First-principles data

formula, space group, theory, result
Pd2AuIn2, "Cmc2_1, #36", DFT-r2SCAN, absorptive part of the interband relative permittivity at 0.5 eV 85; absorptive part of the interband relative permittivity at 0.75 eV 51; absorptive part of the interband relative permittivity at 1 eV 29; absorptive part of the interband relative permittivity at 1.25 eV 17; absorptive part of the interband relative permittivity at 1.5 eV 16; absorptive part of the interband relative permittivity at 2 eV 13
Fe2MnGa, "F-43m, #216", DFT-r2SCAN, absorptive part of the interband relative permittivity at 0.5 eV 38; absorptive part of the interband relative permittivity at 0.75 eV 31; absorptive part of the interband relative permittivity at 1 eV 21; absorptive part of the interband relative permittivity at 1.25 eV 17; absorptive part of the interband relative permittivity at 1.5 eV 17; absorptive part of the interband relative permittivity at 2 eV 15
Zr3RhPd2, "Cmmm, #65", DFT-r2SCAN, absorptive part of the interband relative permittivity at 0.5 eV 97; absorptive part of the interband relative permittivity at 0.75 eV 56; absorptive part of the interband relative permittivity at 1 eV 36; absorptive part of the interband relative permittivity at 1.25 eV 25; absorptive part of the interband relative permittivity at 1.5 eV 19; absorptive part of the interband relative permittivity at 2 eV 11
MnB4, Immm, DFT-r2SCAN, absorptive part of the interband relative permittivity at 3 eV 18; absorptive part of the interband relative permittivity at 5 eV 13
Ba2AuZn5, "Cmcm, #63", DFT-r2SCAN, absorptive part of the interband relative permittivity at 0.5 eV 106; absorptive part of the interband relative permittivity at 0.75 eV 68; absorptive part of the interband relative permittivity at 1 eV 50; absorptive part of the interband relative permittivity at 1.25 eV 38; absorptive part of the interband relative permittivity at 1.5 eV 27; absorptive part of the interband relative permittivity at 2 eV 14
Fe5Pt, "P4/mmm, #123", DFT-r2SCAN, absorptive part of the interband relative permittivity at 0.5 eV 55; absorptive part of the interband relative permittivity at 0.75 eV 38; absorptive part of the interband relative permittivity at 1 eV 28; absorptive part of the interband relative permittivity at 1.25 eV 26; absorptive part of the interband relative permittivity at 1.5 eV 23; absorptive part of the interband relative permittivity at 2 eV 22
CuCoSe6, "P-1, #2", DFT-r2SCAN, absorptive part of the interband relative permittivity at 3 eV 12; absorptive part of the interband relative permittivity at 5 eV 5.3
BaPtZn2Ge, I4mm, DFT-r2SCAN, absorptive part of the interband relative permittivity at 0.5 eV 18; absorptive part of the interband relative permittivity at 0.75 eV 29; absorptive part of the interband relative permittivity at 1 eV 27; absorptive part of the interband relative permittivity at 1.25 eV 22; absorptive part of the interband relative permittivity at 1.5 eV 25; absorptive part of the interband relative permittivity at 2 eV 23
Pt9SnSb2, "P2/m, #10", DFT-r2SCAN, absorptive part of the interband relative permittivity at 3 eV 20; absorptive part of the interband relative permittivity at 5 eV 8.8
BaIr4Ga6, P-6m2, DFT-r2SCAN, absorptive part of the interband relative permittivity at 0.5 eV 107; absorptive part of the interband relative permittivity at 0.75 eV 60; absorptive part of the interband relative permittivity at 1 eV 51; absorptive part of the interband relative permittivity at 1.25 eV 40; absorptive part of the interband relative permittivity at 1.5 eV 28; absorptive part of the interband relative permittivity at 2 eV 21
Pt3ZnB, "R-3m, #166", DFT-r2SCAN, absorptive part of the interband relative permittivity at 0.5 eV 66; absorptive part of the interband relative permittivity at 0.75 eV 62; absorptive part of the interband relative permittivity at 1 eV 32; absorptive part of the interband relative permittivity at 1.25 eV 26; absorptive part of the interband relative permittivity at 1.5 eV 26; absorptive part of the interband relative permittivity at 2 eV 24
VMo2O6, "P4_2/mnm, #136", r²SCAN+U, absorptive part of the interband relative permittivity at 3 eV 2.0; absorptive part of the interband relative permittivity at 5 eV 4.7
Rb2Zn2SbAs, P-6m2, r²SCAN+rVV10, absorptive part of the interband relative permittivity at 3 eV 9.4; absorptive part of the interband relative permittivity at 5 eV 4.7
Y2Pd6B, "Fm-3m, #225", DFT-r2SCAN, absorptive part of the interband relative permittivity at 0.5 eV 74; absorptive part of the interband relative permittivity at 0.75 eV 53; absorptive part of the interband relative permittivity at 1 eV 28; absorptive part of the interband relative permittivity at 1.25 eV 19; absorptive part of the interband relative permittivity at 1.5 eV 18; absorptive part of the interband relative permittivity at 2 eV 19
Zr3NiIrCuAl3, P-6, DFT-r2SCAN, absorptive part of the interband relative permittivity at 3 eV 15; absorptive part of the interband relative permittivity at 5 eV 10
Ta2AlC, R3m, DFT-r2SCAN, absorptive part of the interband relative permittivity at 3 eV 15; absorptive part of the interband relative permittivity at 5 eV 9.4